First-principles data

* TaO(AsO₄) (P4/n), at T = 300 K: r²SCAN 100 × F_cubic/F_harmonic at classical thermal displacements 14, percentage contribution of four-phonon processes to the scattering of heat-carrying phonons 5, percentage contribution of tunneling to thermal conductivity 3
* RbEuO₂ (R3̄m), at T = 300 K: r²SCAN 100 × F_cubic/F_harmonic at classical thermal displacements 18, percentage contribution of four-phonon processes to the scattering of heat-carrying phonons 13, percentage contribution of tunneling to thermal conductivity 2
* LaTiAsO₂ (Cmcm), at T = 300 K: r²SCAN 100 × F_cubic/F_harmonic at classical thermal displacements 17, percentage contribution of four-phonon processes to the scattering of heat-carrying phonons 10, percentage contribution of tunneling to thermal conductivity 3
* CaIr(BO₃)₂ (R3̄), at T = 600 K: r²SCAN 100 × F_cubic/F_harmonic at classical thermal displacements 19, percentage contribution of four-phonon processes to the scattering of heat-carrying phonons 8, percentage contribution of tunneling to thermal conductivity 7